Computed values

| Compound | Symmetry | System | Functional | Result |
|---|---|---|---|---|
| Bi₂Y₂Te | P4/nmm | spin-orbit: if heavy | the Boltzmann equation for a metal (on r2SCAN's electron-phonon coupling, with PBEsol's spin-orbit correction) | phonon-limited electrical resistivity at 300 K (r2SCAN, including any spin-orbit correction) 35.91 μΩ cm; electrical resistivity due to phonon scattering at 300 K in the direction of highest conductivity (r²SCAN plus any spin-orbit coupling correction) 24.45 μΩ cm; r2SCAN electrical resistivity anisotropy ratio (max/min, including any SOC correction) 23.33; electron mean free path λ at 300 K (r2SCAN, with any SOC correction) 11.0 nm; Drude relaxation time at 300 K (r2SCAN, with any spin-orbit correction) 12.1 fs; ρ(300 K) for 8 nm × 8 nm wire (r2SCAN, SOC-corrected where applicable) 59.3 μΩ cm |
| Fe3CoNi2 | P-3m1 | - | r2SCAN | atomic volume 11.4 A^3/atom |
| PdTlTe | Pnma | - | r2SCAN | K_0 25 GPa |
| RuWP | Pnma | - | r2SCAN | formation energy -0.36 eV/atom |